Calculated properties

When Ag2RhMg3 [P4/mmm, No. 123] is calculated with MS-PBEl, the volume per atom is 17.1 Å^3/atom.